Q: What does EAM (force field) give for the (110) surface of TiTaMoCo [F-43m] (4.3 Å film)?
A: The surface energy is 1.80 J/m^2.

Task: estimate the DFT-r2SCAN result for the (11-20) surface of cesium chromium selenide (CsCrSe₂) [R-3m, #166] (slab thickness = 7.7 Å).
Answer: average nearest-neighbor distance 2.744 Å, separation of the film's two opposite outermost atomic planes 7.237 Å and shortest interatomic distance 2.411 Å